[transition-state theory on optB88-vdW//r²SCAN+rVV10] a-SiO2 (4.1 OH/nm²), reaction O-H* + MoO2Cl2 → O-MoO2Cl* + HCl at a full inhibitor layer of tris(dimethylamino)(methyl)silane (bound by SiMe(NMe2)3 + H* → SiC5H15N2* + C2H7N; 1.4 per nm²), 1.45 nm² periodic slab, gas held at 10 Pa (remark: not checked against measurements; one patch of a glass that a learned potential made; the slab has a lower form; with estimated vibrations): Arrhenius activation energy Ea with the adsorbed state as initial state, T = 400 °C = 0.70 eV, lg(k/s⁻¹) for the reaction starting from the adsorbed state, 400 °C = 8.0, common logarithm of the rate coefficient for the reverse process (per second) at 400 °C = 12.2, log10 of the reaction probability at 400 °C = -5.0